Computed values

At the DFT-r2SCAN level, full-Heusler Co₂MnGa shows a density of states within about 0.4 eV of the Fermi level of 0.790 states/eV per atom, a spin polarisation near the Fermi level of 7.54 % and a largest spin moment on one atom of 2.947 μB. Experimentally, it has an ordered moment of 3 μB (L21, for Mn).
According to HSE06+D3, monoclinic In₂Te₄S [C2/m, #12] has a mean distance from Te to its 3 nearest neighbours of 2.794 Å and a mean distance from S to its 3 nearest neighbours of 2.765 Å.
At the r2SCAN+rVV10 level, a substitutional silver impurity at the tin site (Ag_Sn) in trigonal TlSnGaF₆ [P3, #143] (site fraction 1/6) shows a net spin moment of the cell of 1 μB and a largest spin moment on one atom of 0.227 μB.
At the DD-r2SCANH level, monoclinic CdGa₄O₇ [C2/c, #15] shows a theoretical widest gap near the Fermi level of 5.275 eV and a theoretical gap between filled and empty levels of 5.275 eV.
According to DFT (LDA), a substitutional tellurium impurity at the antimony site (Te_Sb) in triclinic Ga₄P₃Sb [P1, #1] (site fraction 1/4) (remark: doubtful: it includes the strain energy of another functional's geometry) has a substitution energy of 0.39 eV.
At the DFT-r2SCAN level, hexagonal CaHg₂(112̄0) [P6/mmm, #191] (film thickness 9.8 Å) (remark: doubtful) shows a density of states within about 0.2 eV of the Fermi level of 0.648 states/eV per atom.
At the MN15-L level, monoclinic NaLa₂TlSe₂S₂ [P2/m, #10] shows a hole mass (harmonic mean over directions) of 0.338 m_e.
According to SevenNet-l3i5 (machine-learned potential), a neutral Ta vacancy in Ta3Pt [Pm-3n] (32-atom cell, Ta-rich) has a formation energy of 2.11 eV.
At the TM level, hexagonal Y₃Pt₂AgIn₃(101̄0) [P6̄2m, #189] (film thickness 13.3 Å) (remark: doubtful: it includes the strain energy of another functional's geometry) shows a surface energy of 1.64 J/m².
According to DFT-PBEsol, Ce2Mn3FeGe4 [C222] has a largest spin moment on one atom of 2.154 μB.
At the DFT-r2SCAN level, a substitutional cadmium impurity at the silver site (Cd_Ag) in tetragonal Sr₂Ir₃AgSn₄ [P4̄m2, #115] (site fraction 1/4) shows a density of states within about 0.4 eV of the Fermi level of 0.577 states/eV per atom.
According to DFT-r2SCAN, tetragonal Ga₅As₄Sb(100) [I4̄m2, #119] (film thickness 6.1 Å) has an ionization potential of 4.92 eV.
According to DFT-r2SCAN, a substitutional lead impurity at the silver site (Pb_Ag) in tetragonal AgInSn₂ [P4/mmm, #123] (site fraction 1/9) (remark: doubtful: the k-mesh, or the interpolation on it, may be too coarse) has a lattice constant a of 3.352 Å, a lattice constant c of 8.835 Å and a change in volume per atom of 1.256 %.
According to DFT-HSE06, a substitutional gallium impurity at the germanium site (Ga_Ge) in chalcopyrite MgGeAs₂ (site fraction 1/8) has a theoretical widest gap near the Fermi level of 1.502 eV and a theoretical gap between filled and empty levels of 0.000 eV.
According to r2SCAN+SOC, the (101) surface of MgIn2Se4 [I-42m] (15.5 Å film) has an electron affinity of 4.76 eV.
At the DFT-HSE06 level, monoclinic ScNb₂O₆(010) [P2₁/c, #14] (film thickness 9.5 Å) shows an ionization potential of 5.02 eV.